We ran DFT (LDA) on cubic AlY$_3$N$_4$ (Pm-3m, no. 221) (remark: doubtful: it includes the strain energy of another functional's geometry) and found that its E$_{mix}$ (ref. YN and AlN, both Fm-3m) is 301.8 meV atom⁻¹.